Calculated properties

InGaZnO4 in the amorphous phase, O atom (bonded to 3 Ga; to 1 In and 2 Ga without the defect; 3.24 Å from the defect) at interstitial H (charge -1; as a hydroxyl; nearest metals In at 2.6 Å, Zn at 2.6 Å, Ga at 2.7 Å, Ga at 2.8 Å and In at 3.0 Å) | LAK on r2SCAN geometries (remark: such values missed their lab check; a learned potential made the glass; metals trap two of the electrons, and in HSE06 such forms are almost never as stable as charge +1; includes a lasting rearrangement of the glass) | C_Q(¹⁷O) 4.87 MHz